[DFT-r2SCAN] amorphous In-Zn oxide (In:Zn = 1:2), Zn atom (bonded to 4 O; 3.46 Å from the defect) at an O vacancy (charge +2; the missing O was bonded to 4 Zn; nearest metals Zn at 2.0 Å, Zn at 2.1 Å, Zn at 2.3 Å, Zn at 2.5 Å and Zn at 3.5 Å) (remark: such values missed their lab check; a learned potential made the glass; includes a lasting rearrangement of the glass): ⁶⁷Zn quadrupole coupling constant (C_Q) = -23.2 MHz, η (EFG) = 0.26
[DD-PBE0 on HSE06 geometries] α-Al₂O₃, zinc–hydrogen defect pair (Zn_Al–Hᵢ), charge -1, spin 1/2, about C3 symmetry, nucleus: Al with 6 O at 1.86 to 1.98 Å, 2.79 Å from the atom with the most spin, mean of 6 alike (remark: this charge is never the stable one): ²⁷Al quadrupolar coupling constant = -3.93 MHz, Voronoi spin population of the atom = -0.001 electrons
[r2SCAN+rVV10] GeSe₂ in the amorphous state, reaction Se-Se + H2S → Se-SH + H-Se of one molecule with one Se-Se bond, at one 2.36 Å bond picked as typical, with the attacked Se bonded to 1 Se and 1 Ge, and the leaving Se to 1 Ge and 1 Se at an angle of 98° to the bond, with the molecule beside it, before it reacts (remark: a learned potential made the glass): Se···Se separation between the attacked centre and the departing atom = 2.36 angstrom, interatomic distance from the attacked Se center to the S of the reacting molecule = 3.72 angstrom, distance between the attacking molecule's sulfur and the transferring hydrogen = 1.35 angstrom, d(Se_leaving–H_transferred) = 2.81 angstrom
[r2SCAN on r2SCAN+rVV10 geometries] α-cristobalite SiO₂(101) slab with single (Q3) silanols at a coverage of 4.9 nm⁻², O atom (in C4H13N2O3Si; bonded to O and Si) of the adsorbed product of the step O-SiH(NMe2)2* + O3 → O-Si(NMe2)2(OOOH)* (earlier: SiH(NMe2)3 binds at O-H and loses NMe2 as HNMe2), surface coverage 0.61 nm⁻² (remark: the product may have lower forms; less sure, as electrons probably drifted into a level that the hole pulls down): q_Bader(O) with the core hole (hole charge included) = -0.48 e, Bader electrons gained by the adsorbate upon core-hole creation (overestimates the charge transfer) = 0.11
[HISS] beta-Si₃N₄ (P6₃/m, #176), boron–carbon defect pair (B_Si–C_N), N site type: 3 × Si at mean 1.73 Å, spin polarization 1 μB at q = +1 and 0 μB at q = 0 (remark: the carrier changes its orbital on the way; from an extrapolated curve; such barriers missed their lab check, and real ones can be far lower): classical thermal barrier for hole capture from the 1D configuration-coordinate model, starting charge state 0 = 0.05 eV
[a mean-field microkinetic model on RPBE//rev-vdW-DF2 (worse than guessing on published processes)] thermal ALD of Ru on Ru(10-11) from Ru(C2H5)Cp(CO)2, then O3, then H2, doses: 10 Pa for 2 s then 100 Pa for 10 s then 100 Pa for 10 s, with 5 s purges (remark: this model missed its lab check; the model has no sink for the precursor's carbon, so any that stays limits growth; saturation is unsure, as dense layers rebuild the surface; self-limited growth): net Ru deposition per ALD cycle at 200 °C = 0.69 atoms/nm², net Ru deposition per ALD cycle at 300 °C = 0.53 atoms/nm²
[RPBE//rev-vdW-DF2] Mo(PF₃)₆* → Mo(PF₃)₅* + PF₃* on Si-terminated Mo₅Si₃(110): TS energy vs. gas-phase reactant = 1.87 eV
[DFT-r2SCAN] amorphous In-Ga oxide (In:Ga = 1:2), O atom (bonded to 1 In and 2 Ga; 3.08 Å from the defect) at an O vacancy holding one H (charge +1; as H on metal; the missing O was bonded to 2 In and 2 Ga; nearest metals Ga at 1.9 Å, In at 2.1 Å, In at 2.3 Å, Ga at 2.5 Å and Ga at 3.7 Å) (remark: not checked against measurements; a learned potential made the glass; the structure isn't a minimum in HSE06; without the cell's charged background, about 0.2 eV higher per unit of positive charge; with the core hole its sign may differ): initial-state ΔBE(O 1s) vs. the O mean in the defect-free film = 0.36 eV, O 1s binding energy shift in the initial-state approximation, relative to the same atom without the defect = 0.13 eV
[optB88-vdW//rev-vdW-DF2] the reaction (CH3)3CNH2* → CH3C(CH2)(CH3)NH2* + H* on Ir(111) precovered with 2.9 CH2CHCH2 per nm², 1.03 nm² cell (remark: the same calculation in rev-vdW-DF2 missed its lab check on clean surfaces' barriers): energy barrier for the surface reaction from the adsorbed initial state = 0.86 eV, coverage-induced shift of the transition-state energy from its clean-surface value, both relative to the gas phase = 0.59 eV
[rev-vdW-DF2] reaction Ni(dmap)2* → Ni(CH3N(CH3)CHCH(CH3)O)(dmap)* + H* on Ni/Si-terminated NiSi(111) precovered with 3.9 I per nm², 1.54 nm² cell, dmap: 1-dimethylamino-2-propoxide (remark: this method missed its lab check on clean surfaces' barriers; the barrier may be far too high, as the path may not begin at the reactant's lowest pose; the layer rearranges into a higher form than its reference, and a lower one may exist; any barrier to entering the layer is left out): TS energy vs. gas-phase reactant = -1.57 eV
[DFT-r2SCAN] A-La₂O₃, vanadium on the lanthanum site, spin magnetic moments of 1 and 0 μB in charge states +3 and +2, respectively (remark: one charge would lose its carrier to a band; such values missed their lab check): ħω_eff, charge state q = +3, along the +3/+2 configuration coordinate = 17 meV, structural relaxation energy of the q = +2 state from the atomic positions of the q = +3 state = 0.89 eV, Huang-Rhys parameter for charge state +2, from the relaxed geometry of charge state +3 = 30, ħω_eff, charge state q = +2, along the +3/+2 configuration coordinate = 23 meV, emission FWHM at 0 K for electron capture in charge state +3 = 0.45 eV
[DFT-HSE06] tetragonal ZrSiO₄ (I4₁/amd, #141), fluorine–lanthanum defect pair (F_O–La_Zr), charge +1, spin 1/2, about C1 symmetry, nucleus: O with 1 Si at 1.60 Å, 1 Zr at 2.14 Å and 1 La at 2.45 Å, 2.43 Å from the atom with the most spin (remark: the defect's images may have set the spin's place): net p-electron spin within the atom's projector augmented-wave sphere = 0.072 electrons
[RPBE on r2SCAN+rVV10 geometries] MFM capacitor at V = 0 (film: Pca21 Hf₀.₅Zr₀.₅O₂ (001), both electrodes: TiN (111) with Ti termination), 8 cation planes thick, ordered alloy, rock-salt TiN strained to fit the film, abrupt single-domain model, polarization counted from cubic fluorite, with La in place of all the outermost cations and 1/2 O removed for each outermost cation at its top interface (remark: not checked against measurements): Eup − E_down per unit area = -0.27 J m⁻²
[transition-state theory on RPBE with r2SCAN+rVV10's prefactor] single In adatom at a densely packed step edge of Al(100) (remark: the same calculation in r2SCAN+rVV10 missed its lab check on barriers; the prefactor is assumed, and may be tenfold off): frequency per pathway of exchange descent at the step edge at 25 °C = 0.15 s⁻¹, frequency per pathway of exchange descent at the step edge at 100 °C = 63 s⁻¹, frequency per pathway of exchange descent at the step edge at 250 °C = 63000 s⁻¹, frequency per pathway of exchange descent at the step edge at 400 °C = 2.9e+06 s⁻¹
[rev-vdW-DF2] SiFI3 adsorbed on Si-terminated ZrSi2(021) (axes c < a < b) (remark: this method missed its lab check on binding energies; some starts fell apart, so it may be short-lived): harmonic Gibbs free energy of adsorption at 10 Pa and 200 °C = 0.49 eV, harmonic Gibbs free energy of adsorption at 10 Pa and 300 °C = 0.75 eV, harmonic Gibbs free energy of adsorption at 10 Pa and 400 °C = 1.01 eV
[RPBE on rescaled r2SCAN geometries] cubic OsAl (Pm-3m, #221), freestanding 0.85 nm (110) film, 4-layer slab at 300 K, current in the [1-10] direction (remark: not checked against measurements): ballistic conductance per width G/W at -0.2 eV relative to the Fermi level = 10.7 G₀/nm, ballistic conductance per width G/W at -0.1 eV relative to the Fermi level = 10.9 G₀/nm, ballistic conductance per width G/W at +0.1 eV relative to the Fermi level = 10.5 G₀/nm, ballistic conductance per width G/W at +0.2 eV relative to the Fermi level = 9.52 G₀/nm
[ωB97X-D3(BJ)] gas-phase oxidative addition Ru(cod)(CO)2 + CH3CH2I → Ru(C2H5)(cod)I(CO)2, cod: 1,5-cyclooctadiene: q_Hirshfeld(Ru) in the product = 0.32 e
[PBEsol ΔSCF on r2SCAN+rVV10 geometries] hydroxyl-covered monoclinic ZrO₂(001) with a bridging OH density of 7.5 × 10¹⁴ cm⁻², surface O atom (bonded to 2 Zr, and to Al of the adsorbate; 0.2 Å below the adsorbate-free surface's top heavy atom) beside the adsorbed product of the step O-H* + AlMe2(OiPr) → O-AlMe(OiPr)* + CH4, surface coverage 0.93 nm⁻² (remark: its lab check passed, but had no case like this; the product may have lower forms): O 1s core-level binding energy (CLBE, from the surface's pre-adsorption vacuum level, aligned to one measured peak) = 535.52 eV, binding energy offset of the oxygen 1s photoemission peak from the substrate's own peak = 0.39 eV
[rev-vdW-DF2//r2SCAN+rVV10] otherwise H-covered Si(001)-2×1, with its top layer of Ge, reaction B(C2H5)2* → BH(C2H5)* + C2H4(g) (β-hydride elimination; the group's β H atom goes to the B atom that bore the alkyl) at the two atoms of one dimer (Ge-B(C2H5)2 and Ge-H), 2.36 nm² cell (remark: not checked against measurements): ΔE_rxn (to separated products) = 1.60 eV
[RPBE on r2SCAN geometries] V2AlC (P63/mmc), Ga on V's site (remark: not checked against measurements): dissolution energy of Ga with elemental bulk Ga and V as reference states = 2.87 eV
[r2SCAN+rVV10//rev-vdW-DF2] reaction AlH(CH3)2* → AlH(CH3)* + CH3* on Al-terminated RuAl(100) precovered with 2.5 Me-amd per nm², 1.61 nm² cell, Me-amd: N,N'-dimethylacetamidinate (remark: the same calculation in rev-vdW-DF2 missed its lab check on clean surfaces' barriers): energy barrier for the surface reaction from the adsorbed initial state = 1.18 eV, reverse activation barrier from the separately adsorbed products = 0.99 eV, TS energy vs. gas-phase reactant = -0.84 eV
[optB88-vdW on rev-vdW-DF2 geometries] pristine Ni(111), ordered monolayer of the thiol C10H5F17S (R-SH → RS* + ½ H2, R = 1H,1H,2H,2H-perfluorodecyl), molecules packed at 3.21 per nm², 1 to a cell (remark: not checked against measurements): energy change per molecule on reaction of the gas with the uncoated surface (negative if energy is released) = -2.91 eV
[DFT-r2SCAN] a-Ga-Zn-O (cation ratio Ga:Zn = 5:1), H atom (neighbours Ga at 1.71 Å (which has 4 O), Zn at 1.74 Å (3 O); nearest O at 2.61 and 2.64 Å) at an O vacancy holding one H (charge 0; as H on metal; the missing O was bonded to 2 Ga and 1 Zn; nearest metals Ga at 1.8 Å, Zn at 2.0 Å, Ga at 2.2 Å, Ga at 2.6 Å and Ga at 2.8 Å) (remark: not checked against measurements; a learned potential made the glass; it may ionize in a larger cell; this form is never the stable one in HSE06): ¹H Fermi contact hyperfine coupling = 112 MHz, ¹H A-tensor principal value (smallest by absolute value) = 107 MHz, intermediate-magnitude principal value of the ¹H hyperfine tensor = 108 MHz, A_max(¹H) (hyperfine principal value of largest magnitude) = 121 MHz
[r2SCAN+rVV10 + harmonic transition-state theory on rescaled r2SCAN geometries and vibrations] trigonal Ni₂Al₃ (P-3m1, #164), phosphorus diffusing interstitially, P replacing Al at rest, the Al atom expelled, fastest in-plane direction of (001), 1 bar PH₃ + 1 bar H₂, ideal dilute solution, no compound phase (remark: not checked against measurements; one saddle of the network is mostly a move of host atoms, with an assumed prefactor; beyond the dilute limit, so only a formal value): base-10 logarithm of the permeability in atoms per meter per second at 800 °C = 16.0
[RPBE] cubic BaZrO₃ (Pm-3m, #221), cubic perovskite, uniaxial tension along [111], lateral stresses relaxed: true tensile stress at 1% strain = 2.01 GPa, true tensile stress at 2.5% strain = 4.89 GPa, true tensile stress at 5% strain = 9.46 GPa
[DFT-r2SCAN] HfZrO4 (Pc), interstitial O next to interstitial O, polar orthorhombic phase, Hf and Zr in alternate (001) planes, charge +2, at a 3-fold site of O, C1 symmetry, local vibrational mode: the 3rd highest of 3, mainly a stretch of O-O (remark: its lab check passed, but had no case like this; the structure may be metastable in r2SCAN): harm. freq. = 860 1/cm, harmonic wavenumber for a supercell of 96 lattice sites with single-k-point sampling = 867 1/cm, harmonic frequency for ¹⁸O substituted for ¹⁶O on one nearby O plus the defect O (of 3) with the shortest nearest-neighbor distance = 837 1/cm, ω_harm (¹⁶O → ¹⁸O at an O 1.48 Å from the defect O) = 837 1/cm
[BEEF-vdW on rescaled rev-vdW-DF2 geometries] Zr-substituted Cu(111) (one host atom replaced in the top layer) (remark: the same calculation in rev-vdW-DF2 missed its lab check on pure metals): substitution energy E_sub (Zr on the Cu site, elemental solid reference states) = 0.45 eV, impurity segregation energy, E(this site) − E(same site type 4.1 Å deep) = 0.00 eV
[r2SCAN ΔSCF on r2SCAN+rVV10 geometries] pristine monoclinic HfO₂(-111), C atom (in C3H9Si; bonded to 3 H and Si; one of 3 alike) of reacted SiMe3F (split into C3H9Si (on O) and F (on Hf)), surface coverage 0.76 nm⁻² (remark: not checked against measurements; other products may be lower): core-level C 1s binding-energy shift (relative to C bonded to 3 H and Si in gaseous SiMe3F) = -0.85 eV, initial-state part of the C 1s shift (relative to C bonded to 3 H and Si in gaseous SiMe3F) = 0.46 eV, final-state (screening) part of the C 1s shift (relative to C bonded to 3 H and Si in gaseous SiMe3F) = -1.31 eV
[r2SCAN molecular dynamics] MgO(100) with 2 F substituted for each O at 8.5 per nm², from the bare surface, recoil ejection of MgF4 from the surface, kick along the outward normal to the group MgF4 as a whole with ligands that it shared with its neighbours, which has 1 Mg-O and 6 F-Mg bonds to the surface and whose Mg is outermost, 1.41 nm² cell at 0 K, one trajectory after a recoil of 11.25 eV, the departing fragment being the kicked atoms with any ligands that hung on them, less any that have broken away: force pulling the departing fragment back at t = 191.76 fs = -1.66 eV/Å
[DFT-r2SCAN] V_O–F pair near the Al₂SiO₅/GaN(0001) heterointerface, interface 2, GaN (000-1) (N face)/amorphous Al₂SiO₅, d = 1.1 Å into the Al₂SiO₅ (remark: one site in one model; not checked against measurements): EB for F relative to F_i 2.7 Å into a-Al₂SiO₅ (EF at GaN CBM, EB > 0 bound) = 0.83 eV
[harmonic transition-state theory on r2SCAN+rVV10//rev-vdW-DF2] reaction Rh(cod)(Cp)* + O* → Rh(cod)* + cyclo[CH(O)CHCHCHCH]* on Rh(111) precovered with 7.6 O per nm², 1.57 nm² cell, cod: 1,5-cyclooctadiene (remark: the same calculation in rev-vdW-DF2 missed its lab check on clean surfaces' barriers; the layer rearranges into a higher form than its reference, and a lower one may exist; the layer has a lower arrangement that the search missed; the barrier may be too high, as the path starts above the reactants' lowest state; the search may have missed a lower arrangement of the layer; the barrier may be too low, as DFT didn't follow the whole path; the path may rise further; only an estimate, as no saddle converged; the slab's lower magnetic state isn't used; may be too fast, as any rise to the separated fragments isn't counted): log10 k_fwd (s⁻¹ per site, unit coverages) at 200 °C = -6.2, log10 k_fwd (s⁻¹ per site, unit coverages) at 300 °C = -3.0, log10 k_fwd (s⁻¹ per site, unit coverages) at 400 °C = -0.8
[ωB97M-V/SMD//B3LYP-D4 with no outer waters] aqueous conversion of [VF2(OH)(H2O)3] (octahedral, triplet) to [VF2(OH)(H2O)2] (trigonal bipyramidal, triplet), mass-balanced with liquid-phase water (remark: not checked against measurements): standard Gibbs energy change (ΔG°, 25 °C) = 6.1 kJ mol⁻¹